Simulation summary

r2SCAN+rVV10 gives trigonal CrWBr₆ [P3̄1m, No. 162] a magnetization M of 0.0 Bohr magnetons per atom.
DFT-r2SCAN gives rhombohedral KPt₂S₃ [R3̄m, No. 166] a magnetization M of 0.0 Bohr magnetons per atom.
DFT-r2SCAN gives Mn4CoRhGe4 [Pmm2] a magnetization M of 0.0 Bohr magnetons per atom.
DFT-r2SCAN gives Sr2CoO4 [Ama2] a magnetization M of 0.0 Bohr magnetons per atom.
r2SCAN+rVV10 gives zircon-type YAsO4 [I41/amd] a magnetization M of 0.0 Bohr magnetons per atom.
DFT-r2SCAN predicts that monoclinic NiBe₂B₃ [P2₁/m, No. 11] has a magnetization M of 0.0 Bohr magnetons per atom.
DFT-r2SCAN predicts that orthorhombic Li₄Rh₃Ge [Pmn2₁, No. 31] has a magnetization M of 0.0 Bohr magnetons per atom.
r2SCAN+U predicts that triclinic CrV₅O₁₀ [P1̄, No. 2] has a magnetization M of 0.7 Bohr magnetons per atom.
r2SCAN+rVV10 predicts that tetragonal LaTiO₂N [I4/mcm, No. 140] has a magnetization M of 0.0 Bohr magnetons per atom.
DFT-HSE06 predicts that tetragonal Rb₂NiF₅ [P4/mmm, No. 123] has a magnetization M of 0.0 Bohr magnetons per atom.
DFT-r2SCAN gives monoclinic Os₂ReO₆ [P2₁/c, No. 14] a magnetization M of 0.0 Bohr magnetons per atom.
r2SCAN+U predicts that CuFe4VO8 [C2/m] has a magnetization M of 0.1 Bohr magnetons per atom.
r2SCAN+rVV10 gives KBaAu2Sb2 [P-3m1] a magnetization M of 0.0 Bohr magnetons per atom.
DFT-PBE predicts that Zr9Ni11 [I4/m] has a magnetization M of 0.0 Bohr magnetons per atom.
DFT-r2SCAN gives YbPdIn2 [Cmcm] a magnetization M of 0.0 Bohr magnetons per atom.
r2SCAN+rVV10 predicts that Pt2SnTe2 [P63/mmc] has a magnetization M of 0.0 Bohr magnetons per atom.
DFT-r2SCAN predicts that rhombohedral MgMnNi₃Cu [R3m, No. 160] has a magnetization M of 0.9 Bohr magnetons per atom.
r2SCAN+rVV10 gives orthorhombic IrTe₂I [Pca2₁, No. 29] a magnetization M of 0.0 Bohr magnetons per atom.
r2SCAN+U gives orthorhombic MnB₂O₄ [Ama2, No. 40] a magnetization M of 0.0 Bohr magnetons per atom.
r2SCAN+rVV10 predicts that cubic double perovskite Ba₂YBiO₆ has a magnetization M of 0.0 Bohr magnetons per atom.
r2SCAN+U predicts that KFePdF6 [P42/mmc] has a magnetization M of 0.0 Bohr magnetons per atom.
r2SCAN+rVV10 predicts that tetragonal AuPSe₄ [P4₂/mcm, No. 132] has a magnetization M of 0.0 Bohr magnetons per atom.
DFT-r2SCAN gives tetragonal Si₃B₂C₄S [I4̄m2, No. 119] a magnetization M of 0.0 Bohr magnetons per atom.
DFT-PBE gives Li2W3O10 [C2] a magnetization M of 0.0 Bohr magnetons per atom.